r²SCAN+rVV10 predicts that a Cl atom (bonded to Ge, and to Ir of the surface; one of 3 alike) of intact adsorbed GeCl4 on adsorbate-free Ir(111) (surface concentration Γ = 0.98 nm⁻²) (remark: partly dissociated, with a bond stretched by over 18%; at best metastable, as a reacted form is lower) has a chlorine–germanium bond length of 2.55 Å, a r(Cl_ads–Ir_surf) of 2.39 Å and a height above the topmost non-hydrogen atom of the adsorbate-free surface of 2.5 Å.